Task: estimate the r2SCAN result for an O atom (bonded to 2 Ga and 1 Zn at 1.84 to 2.07 Å) in Ga-Zn-O in the amorphous phase (Ga:Zn at. ratio 5:1) (defect-free, quenched sample 7) (remark: such values missed their lab check; a learned potential made the glass).
Answer: oxygen-17 quadrupolar coupling C_Q -5.11 MHz and quadrupole asymmetry parameter η 0.87

Q: What does HSE06 on r2SCAN geometries give for an O atom (bonded to 1 In and 2 Ga; 3.29 Å from the defect) at an O vacancy (charge 0; the missing O was bonded to 3 Ga; nearest metals Ga at 1.5 Å, Ga at 1.6 Å, Ga at 2.1 Å, Ga at 3.3 Å and Ga at 3.4 Å) in amorphous In-Ga oxide (In:Ga = 1:5) (remark: such values missed their lab check; a learned potential made the glass)?
A: The oxygen-17 quadrupolar coupling C_Q is 5.29 MHz.